Simulation summary

r²SCAN predicts that BaUSiO6 [P42/m] has a density of 5.56 g/cm³, an energy above competing phases of 41 meV/atom and a cohesive energy of 6.51 eV/atom.
HSE06 predicts that SrCaHf₂O₆ [No. 148] has a calculated least direct gap of 6.50 eV.
r²SCAN+rVV10 predicts that ZnBe₂O₃ [No. 36] has a shear modulus of 110 GPa and a Young's modulus of 280 GPa.
r²SCANh predicts that Ga₁₅RhSn₈O₄₀ [No. 1] has a volume of 11.9 Å³/atom.
r²SCAN predicts that Ag₄InNbS₆ [No. 143] has a density of 5.44 g/cm³, an energy above competing phases of 77 meV/atom and a cohesive energy of 3.66 eV/atom.
r²SCAN+rVV10 gives a (001)-oriented CsCrTe surface [No. 129] a surface energy of 0.16 J/m2.
r²SCAN+rVV10 predicts that the (113) surface of Na4Li3Ba8AgTe8F8 [P-42m] has a surface energy of 0.57 J/m2.
r²SCAN predicts that Nb₂Mo₃O₁₄ [No. 6] has a volume of 14.0 Å³/atom.
r²SCAN predicts that Ti₁₂O₂₃(O₂) [No. 8] has a shear modulus of 67 GPa and a Young's modulus of 179 GPa.
HSE06 gives Rb2TlPt3Ir3B7N7Te12 [P3] a calculated least direct gap of 0.56 eV.
r²SCAN+rVV10 predicts that TlPrS₂ [No. 166] (remark: 4f moments left out) has a net moment of 0.00 μB/atom.
r²SCAN+U gives Y₇Cu₁₆TiO₃₂ [No. 1] (remark: the magnetic order is undecided) a net moment of 0.05 μB/atom.
r²SCAN+rVV10 gives Nb₃WC₄ [No. 166] a volume of 11.0 Å³/atom.
PBEsol predicts that ZrCuGe [I4/mmm] has a mean energy of a set of vacancies of 2.41 eV.
r²SCAN+U predicts that CuCoO₂ [No. 12] has a shear modulus of 61 GPa and a Young's modulus of 163 GPa.
r²SCAN predicts that Sc₇N₉ [No. 123] has a calculated band gap of 0.07 eV.
r²SCAN predicts that 2H-barium manganese trioxide [No. 194] has a density of 5.88 g/cm³, an energy above competing phases of -29 meV/atom and a cohesive energy of 5.38 eV/atom. Experiment gives BaMnO3 (β, hexagonal, P63/mmc) a density of 6.07 g/cm³ (pycnometry).
r²SCAN+U gives CuTi₁₁O₂₄ [No. 21] a shear modulus of 57 GPa and a Young's modulus of 155 GPa.
HSE06 predicts that CaV₃O₆ [No. 12] has a calculated least direct gap of 1.74 eV.
r²SCAN gives Hf₂Si₃S [No. 63] a bulk modulus of 140 GPa.
r²SCAN+rVV10 gives K8FeSb7S16 [C2] a shear modulus of 9 GPa and a Young's modulus of 24 GPa.
HSE06 predicts that CsSe₃S₃ [No. 2] has a calculated least direct gap of 1.82 eV.
HSE06 gives MgThN₂ [No. 166] a calculated least direct gap of 3.19 eV and a calculated band gap with spin-orbit coupling of 2.29 eV.
r²SCAN predicts that Y₃Zr₂Sn₃ [No. 193] has a bulk modulus of 83 GPa.
LDA gives the (110) surface of Cs2BaSiO4 [C2/m] a surface energy of 0.52 J/m2.
HSE06 predicts that CaHfO₃ (calcium hafnium oxide) [No. 105] has a calculated least direct gap of 5.99 eV.
r²SCAN gives a (210)-oriented BaCu₂Se₂ surface [No. 62] a surface energy of 0.48 J/m2.
r²SCAN+rVV10, against HSE06's band edges gives an interstitial H atom in Zn₃BePoTe₃ [No. 160] a defect's donor level, below the conduction-band bottom of 1.66 eV, a defect's acceptor level, above the valence-band top of 0.15 eV, a defect's deepest level, from the nearer band edge of 0.15 eV and a formation energy of interstitial H⁺ at the valence-band top of 1.57 eV.
PBEsol predicts that Li₂Mg₂Mo₃O₈ [No. 8] has a density of 5.47 g/cm³.
r²SCAN gives SrAl₂SiC [No. 63] a net moment of 0.00 μB/atom.
HSE06+D3 gives AgC12As4N12F31 [P1] a calculated least direct gap of 3.15 eV and a density of 2.62 g/cm³.
r²SCAN predicts that CsAlSi3As4 [P2] has a bulk modulus of 34 GPa.